Simulation summary

At the DD-PBE0 on HSE06 geometries level, the Ti_Zr–F_i complex in monoclinic ZrO2 (P21/c, monoclinic) (charge -2, spin 1/2, about C1 symmetry, nucleus: Zr with 7 O at 2.08 to 2.25 Å, 3.39 Å from the atom with the most spin) (remark: hardly checked against measurements for such a metal; the isotropic part lacks core polarization) shows an anisotropic component (A∥ − A_iso)/2 of the ⁹¹Zr hyperfine tensor of 0.29 MHz.